AgSn in I4/m, #87, (110) slab, 7.5 Å thick film
functional: PBEsol
surface formation energy: 0.51 J m-2

Nb₅Cr₄Al in P4/mmm, #123, (101) slab, 12.2 Å thick film
functional: PBEsol
surface formation energy: 2.78 J m-2

TaPt₃Ni in C2/c, #15, (110) slab, 8.5 Å thick film
functional: PBEsol
surface formation energy: 2.55 J m-2

Ti2MoSb in P4/mmm, (110) surface, 12.0 Å film
functional: optB88-vdW
remark: doubtful: it includes the strain energy of another functional's geometry
surface formation energy: 1.23 J m-2

Sr₂Pd₄As₃ in I-4m2, #119, (100) slab, 4.3 Å thick film
functional: r2SCAN+D3(BJ)-ATM
surface formation energy: 1.24 J m-2

CdZn₄S₂Te₃ in Cm, #8, (010) slab, 8.3 Å thick film
functional: PET-OMat-S (machine-learned potential)
surface formation energy: 0.23 J m-2

NiIn₆Bi₂ in P-62m, #189, (10-10) slab, 13.8 Å thick film
functional: PET-OMat-S (machine-learned potential)
surface formation energy: 0.29 J m-2

Fe2Co in Fmmm, (001) surface, 17.8 Å film
functional: PBEsol
surface formation energy: 2.83 J m-2

Pt₈PdAl₂ in C2/m, #12, (001) slab, 17.8 Å thick film
functional: vdW-DF3-opt2
remark: doubtful: it includes the strain energy of another functional's geometry
surface formation energy: 2.12 J m-2

Ti₃Pt₃Ge₂Si in Imm2, #44, (100) slab, 4.2 Å thick film
functional: PBEsol
surface formation energy: 2.06 J m-2

MnFe₂Ni₃ in Amm2, #38, (010) slab, 5.2 Å thick film
functional: MEAM (force field)
surface formation energy: 2.06 J m-2

UCoAs2 in P4/nmm, (100) surface, 3.9 Å film
functional: r2SCAN
remark: doubtful: it includes the strain energy of another functional's geometry
surface formation energy: 1.14 J m-2

BaPdGe₂ in R-3m, #166, (11-20) slab, 12.8 Å thick film
functional: HSE12s
remark: doubtful: it includes the strain energy of another functional's geometry
surface formation energy: 0.68 J m-2

MnNi₄Ge in C2/m, #12, (100) slab, 7.5 Å thick film
functional: PBEsol
surface formation energy: 2.49 J m-2

CoNi₂Cu in I4/mmm, #139, (100) slab, 7.0 Å thick film
functional: PBEsol
surface formation energy: 2.47 J m-2

Ca₈PtIn₂ in C2/m, #12, (001) slab, 13.5 Å thick film
functional: PBEsol
surface formation energy: 0.76 J m-2

CrRu₂ in C2/m, #12, (100) slab, 9.3 Å thick film
functional: PBEsol
surface formation energy: 3.09 J m-2

RhCoCuAl3 in Amm2, (010) surface, 8.3 Å film
functional: PET-OMat-S (machine-learned potential)
surface formation energy: 1.39 J m-2

Zr2PtNi2 in P4/mbm, (100) surface, 10.3 Å film
functional: LDA
remark: doubtful: it includes the strain energy of another functional's geometry
surface formation energy: 2.42 J m-2

AuBi in Fm-3m, #225, (110) slab, 14.4 Å thick film
functional: HSE06
remark: doubtful: it includes the strain energy of another functional's geometry
surface formation energy: 0.47 J m-2

In₂AlPAs₂ in I-4m2, #119, (100) slab, 8.3 Å thick film
functional: LDA
remark: doubtful: it includes the strain energy of another functional's geometry
surface formation energy: 0.76 J m-2

ScZrSi in P4/nmm, #129, (100) slab, 4.0 Å thick film
functional: r2SCAN
surface formation energy: 1.54 J m-2

Li2S in Pnma, (010) surface, 3.8 Å film
functional: rSCAN
remark: doubtful: it includes the strain energy of another functional's geometry
surface formation energy: 0.49 J m-2

YScAl₂N₄ in R3m, #160, (11-20) slab, 4.7 Å thick film
functional: r2SCAN
surface formation energy: 2.37 J m-2

NiAgCu₂Al₆ in Cm, #8, (010) slab, 4.1 Å thick film
functional: PBEsol
surface formation energy: 1.27 J m-2

YRhPdIn in F-43m, #216, (110) slab, 9.4 Å thick film
functional: PBEsol
surface formation energy: 1.15 J m-2

Ag₂HgGeSSe₃ in Cm, #8, (010) slab, 8.3 Å thick film
functional: WC
remark: doubtful: it includes the strain energy of another functional's geometry
surface formation energy: 0.42 J m-2

BaZn2Sb2 in P-3m1, (10-11) surface, 10.5 Å film
functional: PET-OMAD-S (machine-learned potential)
surface formation energy: 0.27 J m-2

double perovskite Sr₂FeReO₆ in I4/m, #87, (100) slab, 5.5 Å thick film
functional: PET-OMat-S (machine-learned potential)
surface formation energy: 0.75 J m-2

CaRuRhC₂ in I-4m2, #119, (100) slab, 3.7 Å thick film
functional: PET-OMAD-S (machine-learned potential)
surface formation energy: 1.52 J m-2

Nb₈Co in I4/mmm, #139, (100) slab, 14.4 Å thick film
functional: HSE06
remark: doubtful: it includes the strain energy of another functional's geometry
surface formation energy: 2.02 J m-2

Mg3V2O8 in R-3m, (0001) surface, 13.7 Å film
functional: SevenNet-0 (machine-learned potential)
surface formation energy: 1.50 J m-2